{"compound": "elpasolite K₂NaCrF₆", "method": "r²SCAN+rVV10", "remark": "doubtful: it includes the strain energy of another functional's geometry", "formation energy from the elements [eV/atom]": -3.20}
{"compound": "CaIn2S4", "space_group": "I422", "method": "GAM", "remark": "doubtful: it includes the strain energy of another functional's geometry", "formation energy from the elements [eV/atom]": -0.72}
{"compound": "Ti2Sn3S4Se6", "space_group": "Cm", "method": "r²SCAN-L", "remark": "doubtful: it includes the strain energy of another functional's geometry", "formation energy from the elements [eV/atom]": -0.77}
{"compound": "Al₂Ga₃N₃As₂", "space_group": "C2, no. 5", "method": "MS2", "remark": "doubtful: it includes the strain energy of another functional's geometry", "formation energy from the elements [eV/atom]": -0.57}
{"compound": "Ag₄Ta₃NbO₁₂", "space_group": "Im-3m, no. 229", "method": "DFT-HSE06", "formation energy from the elements [eV/atom]": -2.04}
{"compound": "Ca₂GaAl₂", "space_group": "C2/m, no. 12", "method": "DFT-PBEsol", "formation energy from the elements [eV/atom]": -0.35}
{"compound": "SrMgZnAuGa₂", "space_group": "C2/m, no. 12", "method": "BEEF-vdW", "remark": "doubtful: it includes the strain energy of another functional's geometry", "formation energy from the elements [eV/atom]": -0.41}
{"compound": "Y₂GeCl₂", "space_group": "R-3m, no. 166", "method": "vdW-DF2", "formation energy from the elements [eV/atom]": -1.84}
{"compound": "PdPt₃Ni₄Ge₂Ti₂", "space_group": "I4mm, no. 107", "method": "DFT (LDA)", "remark": "doubtful: it includes the strain energy of another functional's geometry", "formation energy from the elements [eV/atom]": -0.41}
{"compound": "HfTiSnS₆", "space_group": "Cm, no. 8", "method": "DFT (LDA)", "remark": "doubtful: it includes the strain energy of another functional's geometry", "formation energy from the elements [eV/atom]": -1.17}
{"compound": "ZrNi₃Zn₂", "space_group": "P-3m1, no. 164", "method": "MACE-MPA-0 (machine-learned potential)", "formation energy from the elements [eV/atom]": -0.32}
{"compound": "InAlPSb", "space_group": "P3m1, no. 156", "method": "MS-B86bl", "remark": "doubtful: it includes the strain energy of another functional's geometry", "formation energy from the elements [eV/atom]": -0.17}
{"compound": "Zr₅TiN₆", "space_group": "P-6, no. 174", "method": "DFT-r2SCAN", "formation energy from the elements [eV/atom]": -1.63}
{"compound": "rhombohedral tungsten disulfide", "method": "rev-vdW-DF2", "formation energy from the elements [eV/atom]": -0.97, "measured": "WS2 (P63/mmc): formation enthalpy = -62 kcal/mol (298 K)"}
{"compound": "Cu₃AgCd₂Ge₂Se₄Te₄", "space_group": "P1, no. 1", "method": "DFT-HSE06", "formation energy from the elements [eV/atom]": -0.36}
{"compound": "Ba₂SnTe₃", "space_group": "C2/c, no. 15", "method": "PET-MAD-S 1.6 (machine-learned potential)", "formation energy from the elements [eV/atom]": -1.49}
{"compound": "Fe₃Co₃Ni₂", "space_group": "Fmmm, no. 69", "method": "N12", "formation energy from the elements [eV/atom]": 0.01}
{"compound": "Rb₂TeBrCl₃I₂", "space_group": "Cm, no. 8", "method": "LAK", "remark": "doubtful: it includes the strain energy of another functional's geometry", "formation energy from the elements [eV/atom]": -1.34}
{"compound": "AcLaS₄", "space_group": "Cm, no. 8", "method": "DFT-HSE06", "formation energy from the elements [eV/atom]": -2.05}
{"compound": "Ba2SrGe6", "space_group": "Immm", "method": "DFT-PBEsol", "formation energy from the elements [eV/atom]": -0.46}
{"compound": "PtAu8", "space_group": "I4/mmm", "method": "MACE-MPA-0 (machine-learned potential)", "formation energy from the elements [eV/atom]": 0.01}
{"compound": "Ga₆AsP₅", "space_group": "R3, no. 146", "method": "PET-MAD-S 1.6+D3(BJ) (machine-learned potential)", "formation energy from the elements [eV/atom]": -0.49}
{"compound": "La₃SnSb₂", "space_group": "Immm, no. 71", "method": "DFT-HSE06", "remark": "doubtful: it includes the strain energy of another functional's geometry", "formation energy from the elements [eV/atom]": -1.22}
{"compound": "TaWMo3S10", "space_group": "Cm", "system": "sheet, 1 layer", "method": "rVV10", "formation energy from the elements [eV/atom]": -0.90}
{"compound": "MgMoSe₄", "space_group": "P2/c, no. 13", "method": "BLYP", "remark": "doubtful: it includes the strain energy of another functional's geometry", "formation energy from the elements [eV/atom]": -0.49}
{"compound": "MoReS₃Se", "space_group": "Cm, no. 8", "method": "rVV10", "formation energy from the elements [eV/atom]": -0.58}
{"compound": "MnCr₂O₈", "space_group": "P-3, no. 147", "system": "2D sheet, 1L", "method": "r²SCAN+rVV10", "formation energy from the elements [eV/atom]": -1.73}
{"compound": "NbTe4", "space_group": "P4/mcc", "method": "AM05", "formation energy from the elements [eV/atom]": -0.31}
{"compound": "Sc₃Cd₂InO₈", "space_group": "Cm, no. 8", "method": "DFT-PBEsol", "formation energy from the elements [eV/atom]": -2.44}
{"compound": "Cd5HgS3Te3", "space_group": "Cm", "method": "optPBE-vdW", "remark": "doubtful: it includes the strain energy of another functional's geometry", "formation energy from the elements [eV/atom]": -0.46}
{"compound": "L12 VIr₃", "method": "DFT (LDA)", "remark": "doubtful: it includes the strain energy of another functional's geometry", "formation energy from the elements [eV/atom]": -0.49}
{"compound": "CuAgIn₂Sb₂S₈", "space_group": "Imm2, no. 44", "method": "BEEF-vdW", "formation energy from the elements [eV/atom]": -0.35}